Within HSE06 + SOC, holes in La2Ti3O9 in C2/m is found to have a thermopower at 300 K for a doping level of 1e+18 cm⁻³ of 714 μV K⁻¹, a thermopower at 300 K for a doping level of 1e+19 cm⁻³ of 516 μV K⁻¹, a thermopower at 300 K for a doping level of 1e+20 cm⁻³ of 318 μV K⁻¹ and a thermopower at 300 K for a doping level of 1e+21 cm⁻³ of 127 μV K⁻¹. Within r2SCAN+rVV10, orthorhombic Rb2Pt3S4 in Fmmm, No. 69 (at 600 K) is found to have a phonon frequency at which cumulative κ_lat reaches 50% of the total of 49 cm⁻¹ and a phonon frequency at which cumulative κ_lat reaches 90% of the total of 158 cm⁻¹.